1. Ir2Si in Pnma, (0 1 0) facet: DFT (LDA) specific surface energy 2.68 J/m^2
2. Ni3BaAs2 in C2/m, (0 0 1) facet, without spin polarization: DFT-r2SCAN specific surface energy 0.72 J/m^2
3. Sn2RuLa in Cmcm, (1 1 2) facet: DFT-r2SCAN specific surface energy 0.88 J/m^2
4. CsYS4 in P4/nbm, (113) surface: r2SCAN+rVV10 specific surface energy 0.52 J/m^2
5. Rb2C2O4 in Pbam, (1 2 1) facet: DFT-r2SCAN specific surface energy 0.28 J/m^2
6. Nb4Sr5O15 in P-3m1, (0001) facet: r2SCAN+rVV10 specific surface energy 1.08 J/m^2
7. Mg2Na3F7 in I4/mmm, (1 0 1) facet: r2SCAN+rVV10 (remark: perhaps lowered by a distortion) specific surface energy 0.58 J/m^2
8. NiTa4B in P4/mcc, (2 0 1) facet, without spin polarization: DFT-r2SCAN specific surface energy 3.17 J/m^2
9. CaCrTiP3O12 in R3c, (01-12) facet: r2SCAN+U specific surface energy 0.93 J/m^2
10. InPdSr in Pnma, (1 1 2) facet: r2SCAN+rVV10 specific surface energy 0.95 J/m^2
11. Ca3Ni4MnS8O32 in C2/m, (1 1 -1) facet: r2SCAN+U specific surface energy 0.62 J/m^2
12. Ta8Rh in I4/mmm, (310) surface: DFT-r2SCAN specific surface energy 2.88 J/m^2
13. BeCdS2 in Pna2_1, (2 1 0) facet: r2SCAN+rVV10 specific surface energy 0.64 J/m^2
14. Ta16Mg7SbO48 in Fmmm, (1 1 3) facet: DFT-r2SCAN specific surface energy 1.40 J/m^2
15. Cu6NaO8 in Fm-3m, (1 1 0) facet: DFT-r2SCAN specific surface energy 0.81 J/m^2
16. Ag8Ta3Nb4SbO24 in I4/mmm, (100) surface: DFT-r2SCAN specific surface energy 1.12 J/m^2
17. Heusler GaNbNi2 in Fm-3m, (2 1 1) facet, without spin polarization: DFT-PBEsol specific surface energy 2.20 J/m^2
18. La12Sn5Se28 in P1, (001) surface: r2SCAN+rVV10 specific surface energy 0.68 J/m^2
19. LaGeSb in Cmcm, (1 3 0) facet: DFT-r2SCAN specific surface energy 0.77 J/m^2
20. Zr3GeSi in Cmmm, (311) surface: DFT-r2SCAN specific surface energy 1.89 J/m^2
21. SnMgLi2S4 in Pmn2_1, (0 1 0) facet: r2SCAN+rVV10 specific surface energy 0.34 J/m^2
22. AgSbSe2 in Pnma, (001) surface: r2SCAN+rVV10 specific surface energy 0.34 J/m^2
23. ordered AgIn0.5Ga0.5Se2 in I-4, (1 0 2) facet: r2SCAN+rVV10 specific surface energy 0.50 J/m^2
24. PbMg7Sc16O32 in P-43m, (100) surface: DFT-r2SCAN (remark: may be polar) specific surface energy 1.74 J/m^2
25. tetragonal Ta5Si3, (1 0 1) facet: DFT-r2SCAN specific surface energy 2.34 J/m^2
26. Zn5Ca2Si in Amm2, (1 1 0) facet: DFT-r2SCAN specific surface energy 0.98 J/m^2
27. Nb3Zn3N in Fd-3m, (100) surface: r2SCAN+rVV10 specific surface energy 2.77 J/m^2
28. Gd2PdAl3 in P63/mmc, (10-12) surface: DFT-r2SCAN specific surface energy 1.39 J/m^2
29. IrGe32Si31 in P-43m, (100) surface: DFT-r2SCAN specific surface energy 1.25 J/m^2
30. HfSb in P2_13, (1 0 0) facet: DFT-r2SCAN specific surface energy 1.10 J/m^2
31. AlCu2Ni2La in Cmmm, (2 0 1) facet, without spin polarization: DFT-r2SCAN specific surface energy 1.40 J/m^2
32. PbZr2N in P6_3/mmc, (10-12) facet: DFT-r2SCAN specific surface energy 1.28 J/m^2